Simulation summary

We ran one-shot HSE06 on r2SCAN+rVV10 orbitals and geometries on a free-standing (111) film of 5 cation layers cut from polar orthorhombic (Pca21) HfO2 (polar axis c, at +1.5% biaxial strain, with 1 × (OH⁻ added on the positive face and H⁺ added on the negative face) per 46 Å² cell) (remark: this method missed its lab check; sensitive to the arrangement of H; the k-mesh can miss a band edge) and found that its ionisation energy (from the bulk band edge, polarization's positive face) is 7.76 eV and its ionisation energy (from the bulk band edge, polarization's negative face) is 7.14 eV.
When a free-standing (100) slab of antipolar orthorhombic (Pbca) ZrO2 with 6 cation layers (indexed on a 10.1 × 5.3 × 5.1 Å cell, with 2 × (O added as a peroxide) on each face per 27 Å² cell) is calculated with one-shot HSE06 on r2SCAN+rVV10 orbitals and geometries (remark: this method missed its lab check; the k-mesh can miss a band edge), the ionisation energy (from the bulk band edge, mean of both faces) is 10.19 eV.
We ran HSE06 on r2SCAN+rVV10 geometries on a slab model of the orthorhombic Pca21 Hf0.5Zr0.5O2 (100) surface (free-standing, 6 cation layers) (polar axis c, Hf and Zr in alternate planes, 2×1 cell, bare) (remark: this method missed its lab check; the k-mesh can miss a band edge) and found that its ionisation energy (from the bulk band edge, polarization's positive face) is 8.53 eV and its ionisation energy (from the bulk band edge, polarization's negative face) is 9.30 eV.